Calculated properties

compound & space group & theory & result \\
\hline
barium zinc indium germanide Ba2Zn3InGe4 & P-4m2 & r2SCAN & average Bader charge of Ba 1.25 e; average Bader charge of Zn 0.09 e; average Bader charge of In 0.25 e; average Bader charge of Ge -0.76 e \\
strontium palladium phosphide Sr2Pd6P3 & P-62m & r2SCAN & average Bader charge of Sr 1.41 e; average Bader charge of Pd -0.24 e; average Bader charge of P -0.45 e \\
Fe(PO4)F & C2/c & r2SCAN+U & average Bader charge of Fe 2.13 e; average Bader charge of P 3.89 e; average Bader charge of O -1.33 e; average Bader charge of F -0.72 e \\
Sc-Co-Ni-Pd compound Sc4CoNi2Pd & R-3m & r2SCAN & average Bader charge of Sc 1.50 e; average Bader charge of Co -1.42 e; average Bader charge of Ni -1.43 e; average Bader charge of Pd -1.73 e \\
C15H12AgF3N4O3S & P-1 & r2SCAN+rVV10 & average Bader charge of Ag 0.70 e; average Bader charge of C 0.31 e; average Bader charge of O -1.40 e; average Bader charge of N -1.29 e; average Bader charge of H 0.21 e; average Bader charge of S 3.48 e \\
ScAsO3 & C2/c & r2SCAN & average Bader charge of Sc 2.15 e; average Bader charge of As 1.76 e; average Bader charge of O -1.30 e \\
ordered Ta0.8125Nb0.1875 & Amm2 & r2SCAN & average Bader charge of Ta -0.03 e; average Bader charge of Nb 0.14 e \\
Er-Pt-Bi compound Er5Pt2Bi & I4/mcm & r2SCAN & average Bader charge of Er 1.36 e; average Bader charge of Pt -2.41 e; average Bader charge of Bi -1.97 e \\
lanthanum uranium sulfide La2U2S9 & Pmma & r2SCAN & average Bader charge of La 1.94 e; average Bader charge of U 2.15 e; average Bader charge of S -0.91 e \\
cesium sodium silver fluoride CsNa4Ag3F12 & Im-3 & r2SCAN & average Bader charge of Cs 0.92 e; average Bader charge of Na 0.90 e; average Bader charge of Ag 1.31 e; average Bader charge of F -0.71 e \\
ReP3 & Pnma & r2SCAN & average Bader charge of Re 0.50 e; average Bader charge of P -0.17 e \\
Mg-Pd-In compound Mg2Pd2In & Fdd2 & r2SCAN & average Bader charge of Mg 1.56 e; average Bader charge of Pd -1.40 e; average Bader charge of In -0.33 e \\